Calculated properties

Q: What does HSE06 with spin–orbit coupling give for holes in rhombohedral Bi2GeSe4 [R-3m, no. 166]?
A: The highest power factor over relaxation time (with a coefficient of at least 100 microvolt per K, 300 K) is 23 ×10¹⁰ W/(m K² s).

Q: What does DFT-r2SCAN give for orthorhombic Ba2SrO3 (barium strontium oxide) [Immm, no. 71]?
A: The rms displacement along one axis at 0 K (Ba) is 0.038 Å, the rms displacement along one axis at 0 K (Sr) is 0.042 Å and the rms displacement along one axis at 0 K (O) is 0.069 Å.

Q: What does DFT-r2SCAN give for the Hg 4f core level of cinnabar-type mercuric oxide (reference: mercury, in space group 166)?
A: The binding energy from the valence band top is 98.94 eV, the binding energy shift is -0.96 eV, the initial state part of the shift is -1.88 eV and the screening part of the shift is 0.92 eV.

Q: What does r²SCAN+rVV10 give for inverse perovskite rubidium auride oxide (remark: has imaginary modes; without LO-TO splitting)?
A: The highest zone-center phonon is 201 cm-1.

Q: What does r²SCAN with spin–orbit coupling give for orthorhombic BiInTe (bismuth indium telluride) [Pnma, no. 62] (remark: The undoped crystal's own electrons and holes change the coefficient by 10 μV/K or more up to 10¹⁹ per cm³ at 600 K and up to 10²⁰ at 900 K, and the second set's often at heavier doping and lower temperature too. Those values, of which some even have their sign reversed, hang on the gap, and on giving electrons and holes the same relaxation time. r2SCAN usually makes a gap too narrow. HSE06 gives these bands a gap of 0.37 eV)?
A: The undoped conductivity over relaxation time (300 K) is 0.0098 ×10¹⁸ per Ω m s, the undoped conductivity over relaxation time (600 K) is 0.41 ×10¹⁸ per Ω m s and the undoped conductivity over relaxation time (900 K) is 1.8 ×10¹⁸ per Ω m s.

Q: What does DFT-r2SCAN give for monoclinic Cu2CdSnSe2S2 [C2, no. 5] (at 300 K)?
A: The frequency below which heat is carried (50%) is 27 cm-1 and the frequency below which heat is carried (90%) is 56 cm-1.

Q: What does DFT-r2SCAN give for La2MgZnS5 [Cmc21]?
A: The isochoric specific heat at 298 K is 0.392 J/(g K).

Task: estimate the DFT-r2SCAN result for A-type Pr2O3 [P-3m1].
Answer: rms displacement at 298 K (Pr, c) 0.072 Å, rms displacement at 298 K (Pr, perpendicular to c) 0.074 Å, rms displacement at 298 K (O, c) 0.093 Å and rms displacement at 298 K (O, perpendicular to c) 0.091 Å

Q: What does DFT-r2SCAN give for orthorhombic YMgGaS4 (yttrium magnesium gallium sulfide) [Imma, no. 74] (at 600 K)?
A: The lattice thermal conductivity (a) is 3.0 W/(m K), the lattice thermal conductivity (b) is 3.1 W/(m K) and the lattice thermal conductivity (c) is 2.6 W/(m K).

Q: What does DFT-r2SCAN give for cubic CaCu3Ga2Sb2O12 [Pn-3, no. 201]?
A: The rms displacement along one axis at 298 K (Ca) is 0.085 Å, the rms displacement along one axis at 298 K (Cu) is 0.066 Å, the rms displacement along one axis at 298 K (Ga) is 0.058 Å, the rms displacement along one axis at 298 K (Sb) is 0.049 Å and the rms displacement along one axis at 298 K (O) is 0.073 Å.

Task: estimate the DFT-r2SCAN result for ZrB12 [Fm-3m] (at 600 K).
Answer: cubic forces at classical thermal displacements percent of harmonic 20, four phonon percent of heat carrying phonons scattering 10 and tunnelling percent of conductivity 18

Task: estimate the HSE06 with spin–orbit coupling result for holes in trigonal Sr5Nb4O15 (strontium niobium oxide) [P-3m1, no. 164].
Answer: highest power factor over relaxation time (300 K) 9.0 ×10¹⁰ W/(m K² s), highest power factor over relaxation time (600 K) 21 ×10¹⁰ W/(m K² s) and highest power factor over relaxation time (900 K) 27 ×10¹⁰ W/(m K² s)